r2SCAN with semicore states predicts that an O atom (bonded to 2 In, 1 Ga and 1 Zn at 1.85 to 2.32 Å) in amorphous InGaZnO4 (defect-free, quenched sample 8) (remark: such values missed their lab check; a learned potential made the glass) has a quadrupole coupling C_Q of ¹⁷O of 2.75 MHz.